Task: estimate the HSEsol result for Zr_Ti in tetragonal HfTiIr4Zn2 (P4/mmm) (1/4 substitution) (remark: doubtful).
Answer: DOS within ~0.4 eV of EF 0.098 states/eV per atom

Q: What does MGGAC give for orthorhombic Ti2TaCo3 (Imma)?
A: The DOS within ~0.4 eV of EF is 0.732 states/eV per atom.

Q: What does r2SCAN give for neutral Va_Ir in monoclinic IrPt3Ge4 (Pm) (32-site supercell)?
A: The DOS within ~0.4 eV of EF is 0.247 states/eV per atom.

Task: estimate the HSE06 result for neutral Hf_i in tetragonal La2HfRh4Ge3 (P-4m2) (30-site supercell).
Answer: DOS within ~0.4 eV of EF 0.411 states/eV per atom

Task: estimate the AM05 result for Ag_Au in rhombohedral Pd3AuBi6Sb2 (R-3) (1/4 substitution).
Answer: DOS within ~0.4 eV of EF 0.461 states/eV per atom

Task: estimate the BEEF-vdW result for rhombohedral MgCd3PdPtCu6 (R3m).
Answer: DOS within ~0.4 eV of EF 0.299 states/eV per atom

Task: estimate the rVV10 result for monoclinic Ta2CrS5Se (Cm).
Answer: DOS within ~0.4 eV of EF 0.409 states/eV per atom, spin polarization near the Fermi level -62.94 % and highest spin moment of any atom 1.754 Bohr magnetons

Task: estimate the MS1 result for neutral Li_i in monoclinic In5GaN4As2 (Cm) (24-site supercell).
Answer: DOS within ~0.4 eV of EF 0.093 states/eV per atom